Task: estimate the B2GP-PLYP-D3(BJ)//ωB97X-D3(BJ) result for the gas-phase ion-pair formation e⁻ + B(CH2Ph)Cl2 → B(CH2Ph)Cl⁺ (rearranged) + Cl⁻ + e⁻ (remark: not checked against measurements).
Answer: thermochemical threshold energy at 0 K 7.85 eV

Task: estimate the rev-vdW-DF2//r2SCAN+rVV10 result for (dimethylamino)trimethylsilane adsorbed on a-Si3N4 with 4.3 NH2/nm² and 4.3 NH/nm² (cell footprint 1.16 nm²) (remark: not checked against measurements; one patch of a glass that a learned potential made; the slab has a lower form).
Answer: molecular adsorption energy (negative if bound) -0.63 eV

Task: estimate the HSE06-D3(BJ)//r2SCAN+rVV10 with a CCSD(T) cluster correction result for the etch step (*Ge)(*GeH)(*Si)Si(OH) + HBr(g) → (*Ge)(*GeH)(*Si)SiBr + H2O(g) (HBr replacing OH) on dimer-reconstructed (100) face of Si0.5Ge0.5 with OH bound to each dimer's silicon atom and H to its germanium partner, alternating sides along the row (attack on the 1.66 Å bond of Si, initial distances to O, Si, Ge and Ge of 1.66, 2.36, 2.40 and 2.47 Å respectively, 1.22 nm² slab cell) (remark: r2SCAN+rVV10 missed its lab check on barriers; one random arrangement of the alloy).
Answer: activation barrier (from the adsorbed state) 0.77 eV, transition-state energy (relative to the separated reactants) 0.36 eV and reverse barrier (from the adsorbed products) 1.06 eV

Q: What does r2SCAN meta-GGA give for Zn at the coincidence interface of Cu(111) with Ti-terminated TiN(111) (one solute atom per 0.66 nm², matched at 4:3 surface cells, rotated by 30°, TiN strained by -2.4% and -2.4%) (remark: this method missed its lab check; an idealized interface, with no sites tried inside the TiN; the conductor would break within itself first)?
A: The Rice-Wang change in the work of separation per solute atom (negative if embrittling) (solute on the Cu fracture surface) is -0.17 eV and the change in the work of separation per area (solute on the Cu fracture surface) is -0.04 J/m².

Q: What does PBEsol on rescaled r2SCAN geometries give for a H_i center in tetragonal Ti2N (space group P42/mnm, tetragonal) (p(H2) = 1 bar, compound formation neglected) (remark: not checked against measurements; beyond the dilute limit, so only a formal value)?
A: The log10 of the solubility in H atoms per host atom (100 °C) is 4.8, the log10 of the solubility in H atoms per host atom (400 °C) is 1.0 and the log10 of the solubility in H atoms per host atom (800 °C) is -0.7.

Task: estimate the PBE0-D3(BJ) result for the gas-phase reaction Ru(hfac)2 + H2O → Ru(OH)(hfac) + Hhfac (hfac: hexafluoroacetylacetonato) (remark: not checked against measurements; a ground state's spin is unsure).
Answer: reaction enthalpy at 298 K 167.6 kJ/mol and reaction entropy at 298 K and 1 bar 75 J/(mol K)

Q: What does harmonic transition-state theory on optB88-vdW//rev-vdW-DF2 give for the formation of CH3* and H* from CH4* on the Al/Ni-terminated NiAl(110) slab with Al preadsorbed at an areal density of 12.8 nm⁻² (0.94 nm² of surface per periodic cell) (remark: the same calculation in rev-vdW-DF2 missed its lab check on clean surfaces' barriers; the surface itself rearranges)?
A: The log10 of the backward rate constant in s⁻¹ (300 °C, per site at unit coverages) is 0.1.

Q: What does B2GP-PLYP-D3(BJ)//ωB97X-D3(BJ) give for the gas-phase dissociative ionization e⁻ + Si(OH)(OMe)3 → Si(OH)(OMe)2⁺ + OCH3 + 2 e⁻ (remark: not checked against measurements)?
A: The thermochemical threshold energy at 0 K is 11.49 eV.